DFT results

Al$_{4}$Zr$_{3}$Hf$_{3}$ (space group Cmmm, orthorhombic) by r²SCAN -> mean atomic volume 20 A^3/atom
Zr$_{5}$PbTe$_{3}$Se (space group P3m1, trigonal) by r²SCAN -> net magnetization 0.0 μB per atom